Simulation summary

Compound	Space group	Case	Functional	Remark	Result
β-iron disilicide	-	Si-site Be (site 1 of 2), 6.25% Be	TASK	-	net spin moment of the cell 2.001 μB; largest spin moment on one atom 1.577 μB
Mn2Fe3	P4/mmm	-	DFT-PBEsol	doubtful: the cells may be in different spin or electronic states, so their differences needn't come from the stated change	density of states within about 0.4 eV of the Fermi level 1.223 states/eV per atom; spin polarisation near the Fermi level 19.10 %; largest spin moment on one atom 1.457 μB
N5 Ta1 W4	P-6m2, no. 187	neutral N vacancy defect (site 3 of 3), 40-atom cell	DFT-PBEsol	-	density of states within about 0.4 eV of the Fermi level 0.401 states/eV per atom
W2Mo3S6Se4	Cm	-	r2SCAN+D3(BJ)	doubtful	electron effective mass 0.68 electron masses
NbW3S3Se5	Pm	neutral Se vacancy (site 4 of 5), 24-atom cell, from the pure elements	r2SCAN+rVV10	-	formation energy 2.9 eV
Hf5Fe4Ga	P4/mmm	-	DFT-PBEsol	-	elastic constant C33 222.9 GPa; elastic constant C44 64.79 GPa; largest spin moment on one atom 0.675 μB; Poisson's ratio (Hill average) 0.331; longitudinal speed of sound in a polycrystal 4.448 km/s; transverse speed of sound in a polycrystal 2.236 km/s
Ga3 Sc5	C2/m, no. 12	Sc-site Y (site 3 of 4), 1 in 20	DFT-r2SCAN	-	lattice constant a 8.070 Å; lattice constant b 14.02 Å; lattice constant c 5.975 Å; mean distance from the doped site to its 15 nearest neighbours 3.382 Å; change in volume per atom 1.103 %
N3 O2 Zr8	C2/m, no. 12	Zr-site Hf (next to 2 N and 2 O), 1 in 16	DFT-r2SCAN	-	substitution energy 0.2 eV
Nb1 Pt1 S3 Se1	Pm, no. 6	neutral S vacancy defect (site 1 of 3), 24-atom cell	SCAN+rVV10	-	density of states within about 0.4 eV of the Fermi level 0.283 states/eV per atom
Mg1 Pt1 Rh2	P4/mmm, no. 123	neutral Rh vacancy defect, 32-atom cell	DFT-PBEsol	-	density of states within about 0.4 eV of the Fermi level 0.910 states/eV per atom
(100)-oriented As2 B2 Ga1 Sb1 surface	Imm2, no. 44	5.3 Å film	DFT-r2SCAN	-	mean distance to the nearest neighbour 2.167 Å; distance between the film's outermost nuclei 4.506 Å; shortest distance between two atoms 2.049 Å
Co1 Ni1 Pd2 Sb8	P-1, no. 2	-	DFT-r2SCAN	-	density 8.316 g/cm³; mean distance to the nearest neighbour 2.566 Å; lattice constant a 6.347 Å; lattice constant b 6.404 Å; lattice constant c 6.411 Å; mean distance from Ni to its 6 nearest neighbours 2.598 Å
(110)-oriented Au5 Bi4 Cu1 surface	I4, no. 79	18.2 Å film	DFT-HSE06	doubtful: it includes the strain energy of another functional's geometry	surface energy 0.4 J/m²
Ag1 Ir1 Sc1 Zr1	F-43m, no. 216	neutral Ag vacancy defect, 32-atom cell	r2SCAN+SOC	-	density of states within about 0.4 eV of the Fermi level 0.693 states/eV per atom
(010)-oriented As6 Ca3 Hf2 Y1 surface	C2/m, no. 12	11.9 Å film	HSEsol	-	theoretical band gap 0.0 eV
Ba1 Cu4 O6 Sr3	P1, no. 1	-	DFT-PBEsol	-	formation energy -1.7 eV per atom